Crystal  Symmetry  Case  Method  Density of states within about 0.4 eV of the Fermi level [states/eV per atom]
CsCl-type PdAl  -  Hf_Pd defect, 1/16 substitution  r2SCAN+SOC  0.402
platinum silver telluride (Pt4AgTe8)  I-4m2, no. 119  Se_Te defect (4-fold site), 1/16 substitution  OFR2  0.412